Ta4WRu in No. 123 / r2SCAN meta-GGA / DOS within ~0.2 eV of EF: 0.482 states/eV per atom